Calculations on Sc6Ta2C7 [No. 225] with r2SCAN meta-GGA yield an atomic volume of 13 Å³/atom.

With HSE06 hybrid DFT, we obtain for c-Zr3N4 [I-43d] a computed direct band gap of 1.56 eV, a calculated density of 7.16 g cm⁻³ and a signed distance to the hull of all other phases (positive above) of 58 meV per atom. As measured, Zr3N4 (I-43d) has a band gap of 1.6 eV (cubic (c-Zr3N4)) and a density of 7.15 g/cm³ (cubic (c-Zr3N4)).

Calculations on ScAlB4 [No. 191] with r2SCAN meta-GGA yield a formation energy of -0.5 eV atom⁻¹.

Calculations on Mn2FeGaAl2 [No. 47] with r2SCAN meta-GGA yield an atomic volume of 14 Å³/atom.